Relaxed structures from a DFT study of a Ge vacancy near the interface of SiO2 on relaxed Si0.25Ge0.75(001)

They can include metastable forms and reference structures, such as a clean host or a free molecule. Learned potentials proposed many of the starting structures, and made any amorphous part.

A periodic cell (Ge69H4O72Si66, charge -1, net moment 1 μB), relaxed in HSE06:
211
Lattice="11.2212 0 0 0 11.2212 0 0.0683 0.5976 30.4881" pbc="T T T"
O 10.638 5.331 0.066
O 3.458 0.083 0.433
O 11.126 0.387 0.508
Ge 6.671 1.157 0.498
Ge 1.727 7.345 0.499
O 5.18 9.37 0.58
Si 4.854 4.863 0.746
Si 6.717 6.434 0.693
Si 9.603 4.313 0.822
Si 10.081 10.384 0.824
Si 0.671 1.677 1.244
Si 5.878 8.407 1.718
Si 2.695 0.504 1.867
Ge 5.729 2.954 1.911
Ge 2.952 5.761 1.924
Ge 0.154 8.642 1.907
Ge 8.361 0.199 2.028
Ge 8.386 5.77 2.256
Ge 1.42 4.089 2.995
Ge 10.042 1.708 3.077
Ge 4.238 1.627 3.328
Ge 4.37 7.241 3.266
Ge 7.107 9.804 3.299
Ge 1.645 10.014 3.274
Ge 9.975 7.231 3.377
Ge 7.111 4.201 3.531
Ge 0.09 0.163 4.625
Ge 0.183 5.638 4.58
Ge 5.661 11.298 4.64
Si 8.698 2.938 4.732
Si 2.876 3.054 4.683
Si 3.001 8.617 4.696
Ge 5.657 5.736 4.757
Si 8.562 8.58 4.766
Ge 7.195 1.497 6.001
Ge 1.519 1.588 6.044
Ge 1.547 7.151 5.992
Si 4.256 4.342 6.114
Si 9.979 4.373 6.093
Ge 7.144 7.158 6.101
Si 4.303 9.971 6.115
Si 9.943 9.982 6.077
Ge 5.737 2.943 7.42
Ge 0.115 8.56 7.441
Ge 2.907 0.153 7.483
Ge 0.11 2.966 7.491
Ge 8.553 5.732 7.496
Ge 2.902 5.759 7.495
Ge 5.705 8.584 7.492
Ge 8.55 11.337 7.493
Ge 4.311 1.577 8.909
Ge 9.913 1.569 8.926
Ge 1.511 4.347 8.937
Ge 7.131 4.319 8.916
Ge 4.283 7.188 8.924
Ge 9.91 7.188 8.923
Ge 1.518 9.947 8.924
Ge 7.128 9.957 8.931
Si 2.93 2.983 10.322
Si 8.536 2.956 10.329
Ge 0.061 5.729 10.34
Ge 5.675 5.738 10.314
Si 2.912 8.574 10.343
Si 8.503 8.578 10.324
Ge 0.084 11.352 10.348
Ge 5.7 11.368 10.343
Ge 1.53 1.596 11.728
Ge 7.139 1.59 11.739
Si 9.878 4.325 11.722
Si 4.268 4.361 11.714
Ge 1.499 7.149 11.716
Ge 7.086 7.179 11.711
Si 9.862 9.949 11.69
Si 4.292 9.955 11.705
Ge 5.705 3.045 13.112
Ge 8.477 5.722 13.094
Ge 11.22 8.532 13.059
Ge 5.633 8.565 13.149
Ge 8.532 11.348 13.14
Ge 2.952 11.369 13.108
Ge 0.071 2.995 13.158
Ge 2.873 5.705 13.163
Ge 1.429 9.949 14.394
Ge 4.376 1.602 14.532
Ge 9.855 7.093 14.54
Ge 9.883 1.593 14.592
Ge 7.044 4.462 14.631
Ge 4.172 7.186 14.607
Ge 7.123 9.919 14.555
Ge 1.47 4.341 14.686
Si 8.456 3.013 15.944
Si 8.519 8.523 15.94
Si 2.682 8.586 15.909
Ge 0.119 11.341 15.928
Si 2.904 2.859 15.988
Ge 5.788 11.377 15.97
Ge 0.036 5.812 16.12
Ge 5.61 5.912 16.105
Ge 3.801 10.37 17.005
Si 2.077 0.862 17.104
Si 10.324 9.522 17.104
Si 7.234 1.576 17.326
Si 4.286 4.278 17.307
Si 0.84 7.833 17.262
Ge 9.919 4.182 17.469
Si 7.071 7.374 17.46
H 10.935 3.131 17.945
O 8.439 0.948 18.284
O 3.345 5.105 18.416
O 7.762 6.237 18.385
Si 5.54 2.675 18.519
H 4.011 10.013 18.476
O 6.501 8.48 18.552
O 9.882 9.972 18.634
O 1.896 0.837 18.767
O 1.001 7.691 18.921
O 4.417 1.566 18.992
Si 8.876 5.444 19.237
Si 8.993 11.105 19.366
O 0.931 5.182 19.546
Si 2.968 1.597 19.712
Si 2.446 4.657 19.682
O 2.389 3.08 19.809
O 9.955 6.531 19.789
O 6.107 3.308 19.896
Si 0.336 6.632 19.95
Si 6.643 9.178 20.01
O 7.664 10.426 19.997
O 9.928 0.612 20.493
O 8.116 4.812 20.538
O 5.18 9.682 20.528
Si 6.639 4.326 21.005
O 3.011 5.213 21.071
O 5.588 5.546 21.144
O 3.145 1.047 21.206
O 7.194 8.151 21.15
O 0.696 6.962 21.483
O 3.95 7.578 21.499
Si 4.188 6.014 21.793
Si 4.408 9.083 21.835
Si 10.504 11.467 21.972
O 10.092 9.921 22.17
O 0.891 11.544 22.218
O 3.106 9.928 22.262
O 6.686 3.522 22.391
Si 2.501 11.431 22.418
Si 6.945 8.189 22.755
Si 0.406 6.704 23.047
O 5.544 8.988 23.01
O 9.754 1.18 23.057
O 6.866 6.668 23.277
O 10.93 5.279 23.371
O 4.061 5.703 23.378
O 10.528 7.751 23.541
Si 9.725 9.118 23.513
O 8.127 8.923 23.557
O 2.989 0.748 23.862
Si 6.404 3.127 23.927
O 1.768 6.856 23.895
O 5.003 2.373 24.168
O 7.526 2.036 24.304
Si 9.121 1.869 24.377
O 9.744 3.33 24.523
Si 3.084 6.214 24.578
Si 10.051 4.887 24.679
Si 7.116 5.988 24.729
O 6.458 4.506 24.786
O 10.205 9.928 24.788
O 8.71 5.776 24.863
Si 3.945 1.452 24.974
O 3.86 7.362 25.411
O 2.689 4.991 25.549
O 9.408 0.992 25.699
O 6.463 7.032 25.799
O 3.019 2.418 25.882
O 10.937 5.109 25.999
O 4.684 11.626 25.985
Si 10.229 10.878 26.062
O 0.544 11.269 26.355
Si 5.072 7.612 26.46
Si 3.097 3.85 26.623
O 5.058 9.182 26.881
O 4.59 4.148 27.145
O 9.614 10.073 27.323
Si 4.421 10.639 27.269
O 2.818 10.583 27.443
Si 10.703 5.117 27.59
Si 1.374 11.205 27.744
O 4.843 6.715 27.783
O 2.189 3.829 27.948
O 9.21 5.665 27.9
O 10.893 3.615 28.196
O 6.774 4.883 28.196
Si 5.192 5.188 28.22
O 0.564 6.151 28.217
O 1.346 1.445 28.399
Si 10.292 9.673 28.742
O 0.619 10.161 28.715
O 4.982 11.174 28.707
Si 1.068 2.989 28.765
Si 8.024 5.522 28.984
O 10.314 8.104 29.071
Si 0.197 6.997 29.565
H 7.388 2.265 29.7
O 4.577 4.975 29.686
O 7.497 6.917 29.661
O 9.502 10.466 29.893
O 8.538 4.527 30.157
H 2.738 8.954 30.336
Si 4.988 11.405 30.35
O 1.096 3.183 30.374

A periodic cell (Ge69H4O72Si66, charge -2), relaxed in HSE06:
211
Lattice="11.2212 0 0 0 11.2212 0 0.0683 0.5976 30.4881" pbc="T T T"
O 10.926 0.685 0.449
O 3.377 0.054 0.467
Ge 1.712 7.407 0.518
Ge 6.601 1.136 0.575
O 5.157 9.315 0.599
Si 9.896 4.048 0.703
Si 4.862 4.85 0.746
Si 6.819 6.327 0.751
Si 10.052 10.567 0.817
Si 0.339 2.121 1.129
Si 5.879 8.35 1.732
Si 2.499 0.646 1.804
Ge 2.918 5.753 1.895
Ge 0.122 8.748 1.891
Ge 5.666 2.944 1.963
Ge 8.318 0.223 2.115
Ge 8.567 5.495 2.185
Ge 1.351 4.089 2.994
Ge 4.139 1.594 3.311
Ge 9.99 1.701 3.261
Ge 4.328 7.222 3.263
Ge 9.929 7.213 3.296
Ge 7.063 9.78 3.314
Ge 1.603 10.09 3.279
Ge 7.107 4.167 3.55
Ge 0.126 5.659 4.569
Ge 5.595 11.282 4.634
Ge 0.02 0.121 4.694
Si 2.809 3.028 4.677
Ge 5.634 5.716 4.741
Si 8.524 8.531 4.746
Si 2.947 8.626 4.675
Si 8.597 2.883 4.843
Ge 1.507 7.147 5.989
Ge 7.094 1.462 6.062
Ge 1.461 1.572 6.065
Si 4.206 4.327 6.096
Si 9.921 4.373 6.1
Ge 7.104 7.137 6.104
Si 9.889 9.924 6.101
Si 4.254 9.954 6.116
Ge 5.654 2.924 7.446
Ge 0.062 2.969 7.498
Ge 8.511 5.725 7.513
Ge 2.868 5.752 7.486
Ge 0.071 8.527 7.463
Ge 5.666 8.571 7.49
Ge 8.496 11.298 7.506
Ge 2.865 11.362 7.492
Ge 4.252 1.56 8.937
Ge 9.869 1.551 8.921
Ge 1.479 4.339 8.94
Ge 7.083 4.3 8.917
Ge 4.248 7.174 8.924
Ge 9.87 7.168 8.948
Ge 1.478 9.93 8.928
Ge 7.085 9.931 8.951
Si 8.498 2.94 10.329
Si 2.885 2.975 10.34
Ge 5.641 5.725 10.319
Si 2.881 8.563 10.346
Si 8.469 8.563 10.344
Ge 0.048 11.344 10.348
Ge 0.031 5.713 10.352
Ge 5.664 11.355 10.355
Ge 1.493 1.584 11.738
Ge 7.109 1.577 11.746
Si 4.239 4.349 11.722
Si 9.847 4.305 11.726
Ge 1.472 7.137 11.721
Ge 7.054 7.16 11.721
Si 4.262 9.941 11.713
Si 9.833 9.941 11.697
Ge 5.679 3.036 13.12
Ge 8.453 5.707 13.099
Ge 11.199 8.527 13.06
Ge 8.508 11.342 13.148
Ge 2.928 11.362 13.112
Ge 0.043 2.983 13.167
Ge 2.851 5.697 13.169
Ge 5.609 8.553 13.154
Ge 1.41 9.942 14.397
Ge 4.357 1.59 14.542
Ge 9.84 7.082 14.535
Ge 9.863 1.583 14.602
Ge 7.024 4.449 14.639
Ge 4.156 7.175 14.612
Ge 7.104 9.906 14.557
Ge 1.454 4.327 14.688
Si 8.514 8.517 15.936
Si 2.671 8.58 15.907
Ge 0.109 11.337 15.934
Si 2.891 2.853 16
Si 8.442 3.005 15.952
Ge 5.778 11.364 15.979
Ge 11.247 5.807 16.113
Ge 5.599 5.909 16.113
Ge 3.788 10.36 17.012
Si 2.068 0.854 17.116
Si 10.32 9.515 17.101
Si 7.235 1.56 17.332
Si 4.282 4.271 17.315
Si 0.834 7.825 17.251
Ge 9.912 4.184 17.464
Si 7.072 7.375 17.454
H 10.928 3.137 17.951
O 8.447 0.945 18.295
O 3.345 5.085 18.439
O 7.764 6.252 18.397
Si 5.545 2.666 18.514
O 6.51 8.502 18.531
H 3.992 9.998 18.483
O 9.894 9.966 18.638
O 1.893 0.828 18.782
O 1.008 7.687 18.908
O 4.411 1.571 18.99
Si 8.886 5.453 19.232
Si 9.017 11.105 19.373
O 0.936 5.184 19.575
Si 2.969 1.59 19.721
Si 2.444 4.644 19.705
O 2.373 3.067 19.836
O 9.964 6.537 19.793
O 6.135 3.282 19.89
Si 0.345 6.643 19.951
Si 6.664 9.183 19.994
O 7.693 10.422 20.012
O 9.961 0.609 20.496
O 8.136 4.803 20.529
O 5.21 9.705 20.52
Si 6.659 4.316 20.988
O 3.023 5.196 21.092
O 5.604 5.536 21.091
O 7.203 8.127 21.112
O 3.176 1.036 21.209
O 3.972 7.577 21.409
O 0.714 7.013 21.473
Si 4.219 6.024 21.753
Si 4.431 9.07 21.803
Si 10.544 11.469 21.977
O 3.131 9.906 22.247
O 10.115 9.929 22.181
O 0.932 11.53 22.222
O 6.702 3.525 22.38
Si 2.541 11.414 22.422
Si 6.965 8.149 22.718
Si 0.458 6.743 23.042
O 5.558 8.935 22.982
O 9.82 1.199 23.061
O 6.907 6.627 23.233
O 10.977 5.317 23.343
O 4.142 5.772 23.346
O 8.147 8.883 23.514
Si 9.736 9.123 23.518
O 10.602 7.793 23.577
O 3.053 0.713 23.863
Si 6.456 3.12 23.92
O 1.837 6.885 23.863
O 5.082 2.321 24.16
O 7.607 2.062 24.289
Si 9.201 1.9 24.383
O 9.832 3.358 24.508
Si 3.155 6.251 24.55
Si 10.111 4.921 24.661
Si 7.156 5.982 24.704
O 6.496 4.501 24.775
O 8.75 5.78 24.83
O 10.126 9.952 24.805
Si 4.01 1.423 24.977
O 3.909 7.38 25.422
O 2.783 4.991 25.469
O 9.482 1.045 25.717
O 3.093 2.43 25.837
O 6.511 7.048 25.752
O 11.001 5.186 25.964
O 4.72 11.609 26.017
Si 10.243 10.894 26.08
O 0.582 11.211 26.324
Si 5.136 7.612 26.466
Si 3.199 3.87 26.56
O 5.109 9.175 26.908
O 4.688 4.155 27.097
Si 4.441 10.62 27.307
O 9.626 10.12 27.352
O 2.833 10.538 27.425
Si 10.774 5.175 27.563
Si 1.407 11.214 27.721
O 4.955 6.691 27.774
O 2.275 3.895 27.857
O 9.265 5.669 27.879
O 10.995 3.665 28.131
O 6.862 4.812 28.209
Si 5.289 5.157 28.216
O 0.604 6.253 28.168
O 1.431 1.492 28.272
Si 1.18 3.034 28.683
O 0.624 10.249 28.747
Si 10.301 9.74 28.784
O 4.949 11.157 28.758
Si 8.126 5.432 29.007
O 10.33 8.168 29.097
Si 0.222 7.043 29.554
O 4.644 4.955 29.669
O 7.563 6.805 29.699
H 7.309 2.23 29.765
O 9.496 10.555 29.905
O 8.707 4.388 30.096
O 1.312 3.237 30.259
H 2.756 8.981 30.348
Si 4.919 11.374 30.419
O 10.764 5.916 30.484

A periodic cell (Ge69H4O72Si66, charge -2), relaxed in HSE06:
211
Lattice="11.2212 0 0 0 11.2212 0 0.0683 0.5976 30.4881" pbc="T T T"
O 10.62 5.168 0.193
O 3.407 0.123 0.418
O 11.187 0.279 0.423
Ge 6.616 1.205 0.419
Ge 1.681 7.331 0.577
O 5.13 9.446 0.611
Si 6.654 6.527 0.683
Si 4.822 4.917 0.764
Si 10.069 10.376 0.849
Si 9.42 4.352 0.981
Si 0.687 1.572 1.169
Si 5.905 8.505 1.713
Ge 8.396 0.412 1.946
Si 2.689 0.493 1.896
Ge 5.718 2.996 1.892
Ge 2.964 5.812 1.995
Ge 0.153 8.676 1.978
Ge 8.296 5.931 2.271
Ge 9.954 2.398 2.448
Ge 1.411 4.178 3.077
Ge 4.226 1.681 3.324
Ge 4.431 7.296 3.287
Ge 7.182 9.954 3.261
Ge 9.952 7.29 3.425
Ge 1.64 10.053 3.352
Ge 7.099 4.266 3.52
Ge 11.18 0.276 4.489
Ge 5.682 0.143 4.624
Si 8.798 3.016 4.587
Ge 0.2 5.728 4.629
Si 2.859 3.074 4.717
Si 3.045 8.652 4.706
Ge 5.662 5.768 4.785
Si 8.59 8.692 4.787
Ge 7.297 1.543 5.915
Ge 1.487 1.541 5.997
Ge 1.587 7.209 6.025
Si 4.273 4.356 6.122
Si 10.015 4.399 6.078
Ge 7.175 7.211 6.081
Si 4.344 10.016 6.114
Si 10.045 10.032 6.08
Ge 5.808 2.964 7.381
Ge 2.929 0.191 7.467
Ge 0.145 2.971 7.465
Ge 2.926 5.775 7.504
Ge 8.582 5.765 7.474
Ge 0.142 8.588 7.471
Ge 5.736 8.616 7.488
Ge 8.605 11.366 7.46
Ge 4.362 1.595 8.88
Ge 9.937 1.602 8.916
Ge 7.164 4.349 8.9
Ge 1.532 4.353 8.93
Ge 4.31 7.217 8.919
Ge 9.948 7.194 8.928
Ge 1.557 9.978 8.926
Ge 7.172 9.993 8.911
Si 2.971 2.996 10.303
Si 8.562 2.982 10.323
Ge 0.085 5.728 10.343
Ge 5.701 5.759 10.303
Si 2.94 8.596 10.345
Si 8.535 8.597 10.31
Ge 0.109 11.379 10.338
Ge 5.732 11.383 10.331
Ge 1.564 1.611 11.718
Ge 7.166 1.605 11.727
Si 9.904 4.334 11.728
Si 4.295 4.376 11.703
Ge 1.524 7.159 11.707
Ge 7.115 7.197 11.702
Si 4.325 9.971 11.702
Si 9.893 9.964 11.679
Ge 11.244 8.541 13.049
Ge 5.727 3.055 13.101
Ge 8.501 5.736 13.093
Ge 5.66 8.575 13.147
Ge 2.976 11.376 13.105
Ge 8.557 11.358 13.129
Ge 0.099 3.001 13.157
Ge 2.895 5.714 13.155
Ge 1.451 9.949 14.392
Ge 4.399 1.612 14.525
Ge 9.88 7.106 14.539
Ge 9.907 1.594 14.587
Ge 7.065 4.465 14.624
Ge 4.191 7.193 14.601
Ge 7.152 9.928 14.551
Ge 1.493 4.35 14.684
Si 8.472 3.008 15.939
Si 8.541 8.53 15.945
Si 2.698 8.582 15.914
Ge 0.134 11.336 15.924
Si 2.921 2.86 15.983
Ge 5.811 11.382 15.962
Ge 0.056 5.82 16.121
Ge 5.625 5.909 16.095
Ge 3.825 10.37 16.993
Si 2.095 0.855 17.089
Si 10.344 9.526 17.118
Si 7.249 1.576 17.33
Si 4.301 4.276 17.301
Si 0.856 7.832 17.282
Si 7.082 7.37 17.447
Ge 9.93 4.182 17.458
H 10.942 3.132 17.947
O 8.438 0.95 18.313
O 3.359 5.095 18.419
O 7.765 6.238 18.385
Si 5.549 2.672 18.513
O 6.501 8.474 18.54
H 4.031 10.024 18.467
O 9.903 9.984 18.65
O 1.91 0.809 18.755
O 1.008 7.678 18.947
O 4.429 1.557 18.985
Si 8.877 5.433 19.227
Si 8.995 11.099 19.385
O 0.935 5.158 19.529
Si 2.978 1.575 19.697
Si 2.448 4.631 19.669
O 2.385 3.054 19.788
O 9.957 6.513 19.791
O 6.098 3.297 19.903
Si 0.338 6.601 19.954
Si 6.643 9.157 20.002
O 7.672 10.396 20.007
O 9.908 0.601 20.534
O 8.112 4.803 20.529
O 5.182 9.667 20.524
Si 6.641 4.312 21.007
O 3.009 5.167 21.069
O 7.177 8.112 21.136
O 3.151 1.027 21.193
O 5.583 5.526 21.164
O 3.923 7.552 21.442
O 0.687 6.88 21.502
Si 4.17 5.996 21.78
Si 4.391 9.049 21.808
Si 10.504 11.451 22.004
O 3.096 9.901 22.238
O 10.105 9.903 22.208
O 0.894 11.531 22.209
O 6.713 3.5 22.389
Si 2.502 11.41 22.401
Si 6.926 8.145 22.741
O 5.511 8.917 22.995
O 9.779 1.157 23.112
Si 0.37 6.646 23.064
O 6.895 6.628 23.275
O 10.929 5.214 23.438
O 4.03 5.725 23.368
O 10.445 7.673 23.494
O 8.088 8.922 23.53
Si 9.691 9.069 23.516
O 2.99 0.718 23.846
Si 6.412 3.1 23.921
O 1.725 6.858 23.915
O 5.026 2.312 24.131
O 7.553 2.044 24.327
Si 9.138 1.819 24.447
Si 3.058 6.225 24.578
O 9.808 3.254 24.664
Si 7.102 5.948 24.735
O 6.409 4.481 24.778
Si 10.057 4.832 24.759
O 10.16 9.804 24.836
O 8.686 5.688 24.893
Si 3.948 1.427 24.953
O 3.841 7.372 25.399
O 2.679 4.994 25.541
O 9.347 0.869 25.733
O 3.033 2.427 25.827
O 6.443 7.007 25.784
O 4.657 11.605 25.98
O 10.921 5.135 26.075
Si 10.178 10.76 26.109
O 0.493 11.167 26.364
Si 5.058 7.604 26.451
Si 3.084 3.84 26.604
O 5.065 9.174 26.864
O 4.56 4.149 27.166
Si 4.391 10.612 27.263
O 9.59 9.946 27.375
O 2.787 10.505 27.406
Si 10.672 5.063 27.67
Si 1.341 11.115 27.743
O 4.812 6.715 27.769
O 2.146 3.777 27.898
O 9.178 5.603 27.973
O 10.859 3.528 28.191
O 6.73 4.888 28.233
Si 5.149 5.196 28.244
O 1.338 1.376 28.346
O 0.532 6.055 28.352
Si 1.054 2.916 28.731
O 0.599 10.072 28.723
O 4.922 11.167 28.696
Si 10.276 9.568 28.808
Si 7.972 5.52 29.046
O 10.295 8.007 29.183
H 7.232 2.344 29.584
O 4.513 5.025 29.703
Si 0.154 6.879 29.718
O 7.461 6.944 29.661
O 9.486 10.386 29.939
O 8.435 4.538 30.246
O 1.135 3.11 30.33
H 2.653 8.897 30.3
Si 4.936 11.454 30.338
